DFT results

Q: What does r2SCAN+rVV10 give for BiAlO4 (space group I41md)?
A: The cell volume per atom is 11.2 Å³ per atom.